Calculated properties

compound	symmetry	system	functional	remark	result	expt.
NiSi	Pmmn	-	MACE-MPA-0 (machine-learned potential)	doubtful: it relaxed to a cell whose proportions differ from the given one's by over 8%	ΔE_f -0.46 eV/atom	NiSi (Pnma): formation enthalpy = -20.6 kcal/mol (298 K)
Mg3Zn2HgO6	C2	(100) surface, 4.9 Å film	PBE0+D4	-	calculated VBM–CBM gap 3.66 eV	-
HfZr2Ti2N5	I4/mmm	(110) surface, 6.7 Å film	PBE	-	calculated VBM–CBM gap 0.00 eV	-
NbTa3Se8 (niobium tantalum selenide)	C2/m	-	optB88-vdW	doubtful: it includes the strain energy of another functional's geometry	ΔE_f -0.65 eV/atom	-
Ti2Sn2S4TeSe3	-	ultrathin sheet	MACE-MPA-0 (machine-learned potential)	-	ΔE_f -0.70 eV/atom	-
Sn3CGe2	P3m1	(11-20)-oriented surface, 6.1 Å film	PBE	doubtful	N(E) within ~0.2 eV of E_F 0.252 states/eV per atom	-
Mn2As	P4/nmm	(100) surface, 8.9 Å film	PBEsol	-	calculated VBM–CBM gap 0.00 eV	-
PbTiBr6 (lead titanium bromide)	R3	ultrathin sheet, 1 layer	LDA	-	ionisation energy 6.78 eV	-